* H at an interstitial site in low-density amorphous InGaZnO$_{4}$, ρ = 4.75 g cm⁻³, independent structural model 5 with 168 atoms: HSE06 (relaxed in HSE06) + transition-state theory with r2SCAN prefactors (remark: a learned potential made the glass; the activation energy is too high, to judge by measurements) common logarithm of the defect's diffusion coefficient in cm² s⁻¹, charge state +1, 100 °C -21.8, common logarithm of the defect's diffusion coefficient in cm² s⁻¹, charge state +1, 200 °C -17.4, common logarithm of the defect's diffusion coefficient in cm² s⁻¹, charge state +1, 300 °C -14.6, common logarithm of the defect's diffusion coefficient in cm² s⁻¹, charge state +1, 400 °C -12.6
* V_O in a-Ga-Zn-O (Ga:Zn = 1:2), sample-averaged: HSE06 + transition-state theory with r2SCAN prefactors (remark: a learned potential made the glass; not checked against measurements) log10 D$_{eff}$ [cm²/s] (T = 100 °C, E$_{F}$ = CBM, trapping at q = 0) -25.5, log10 D$_{eff}$ [cm²/s] (T = 200 °C, E$_{F}$ = CBM, trapping at q = 0) -20.2, log10 D$_{eff}$ [cm²/s] (T = 300 °C, E$_{F}$ = CBM, trapping at q = 0) -16.7, log10 D$_{eff}$ [cm²/s] (T = 400 °C, E$_{F}$ = CBM, trapping at q = 0) -14.3